| Formula | Symmetry | System | Method | Remark | Substitutional energy [eV] |
|---|---|---|---|---|---|
| RbKPb2I6 | R3, No. 146 | sulfur dopant on an iodine site (site 1 of 2), 1/18 substitution | hybrid DFT (HSE06) | - | 2.18 |
| A15 Nb3Ge | Pm-3n, No. 223 | antimony dopant on a niobium site, 1/24 substitution | hybrid DFT (HSE06) | doubtful: it includes the strain energy of another functional's geometry | -0.07 |
| Ni2Cu4Al9 | P-3m1, No. 164 | cobalt dopant on a nickel site, 1/6 substitution | PET-OMat-S (machine-learned potential) | - | 0.09 |
| MgCd5S2Te4 | P3m1, No. 156 | antimony dopant on a tellurium site (site 3 of 4), 1/12 substitution | hybrid DFT (HSE06) | doubtful: it includes the strain energy of another functional's geometry | 1.88 |
| Cd2SSe | P-4m2, No. 115 | phosphorus dopant on a selenium site, 1/8 substitution | DFT (PBEsol) | - | 1.98 |
| 4Hc-TaSe2 | - | silver dopant on a tantalum site (site 1 of 2), 1/12 substitution | DFT (r2SCAN) | doubtful: it includes the strain energy of another functional's geometry | 3.65 |
| K2B2ZrO6 | R-3m | Ca substituting for K, 1 in 8 | hybrid DFT (HSE06) | doubtful: it includes the strain energy of another functional's geometry | 0.80 |
| HgZn5Se3Te3 | Cm, No. 8 | bismuth dopant on a tellurium site (site 2 of 3), 1/9 substitution | hybrid DFT (HSE06) | doubtful | 2.42 |
| 3R-CuInO2 | - | zirconium dopant on a copper site, 1/13 substitution | DFT (PBEsol) | - | -1.36 |
| KCdCl3 | Imma | Ga substituting for Cd, 1 in 6 | DFT (LDA) | doubtful: it includes the strain energy of another functional's geometry | 0.74 |
| SrHfO3 | Cmcm, No. 63 | silver dopant on a strontium site (4-fold site), 1/8 substitution | DFT (r2SCAN) | - | 7.59 |
| CaRh2GaSi | I4mm, No. 107 | tin dopant on a gallium site, 1/5 substitution | AM05 | doubtful: it includes the strain energy of another functional's geometry | 0.36 |